{"compound": "reaction Zr(CH3)2Cp2* → Zr(CH2)(CH3)Cp2* + H* on Si-terminated ZrSi2(021) (axes c < a < b)", "method": "r²SCAN+rVV10//rev-vdW-DF2", "remark": "the same calculation in rev-vdW-DF2 missed its lab check", "forward barrier E_a,fwd, referenced to the adsorbed reactant [eV]": 0.69, "energy of the activated complex relative to the reactant in the gas phase [eV]": -0.73}
{"compound": "formation of SiH2CH3* and H* from SiH3CH3* on the Co/Si-terminated CoSi(100) slab with PF3 preadsorbed at a surface density of 4.3 nm⁻²", "system": "supercell area of 1.17 nm²", "method": "optB88-vdW//rev-vdW-DF2", "remark": "the same calculation in rev-vdW-DF2 missed its lab check on clean surfaces' barriers", "forward barrier E_a,fwd, referenced to the adsorbed reactant [eV]": 0.27, "reverse reaction barrier with respect to separately adsorbed products [eV]": 0.09, "energy of the activated complex relative to the reactant in the gas phase [eV]": -0.89, "coverage-induced shift of the transition-state energy from its clean-surface value, both relative to the gas phase [eV]": -0.01}
{"compound": "reaction Al(CH3CH(CH2)CH3)2(iPr-amd)* → Al(CH3CH(CH2)CH3)(iPr-amd)* + CH3CH(CH2)CH3* on Al/Cu-terminated θ-CuAl2(101)", "system": "iPr-amd: N,N'-diisopropylacetamidinate", "method": "RPBE//rev-vdW-DF2", "remark": "the reactant is unbound in this method, so this means little", "forward barrier E_a,fwd, referenced to the adsorbed reactant [eV]": 0.47}
{"compound": "reaction Mo(CH2CHCH2)Cp(CO)2* → Mo(CH2CHCH2)(CO)2* + (Cp)* on Mo(321)", "method": "RPBE//rev-vdW-DF2", "remark": "an adsorbate's ring lies on the surface, and has nearly left its metal", "forward barrier E_a,fwd, referenced to the adsorbed reactant [eV]": 0.44}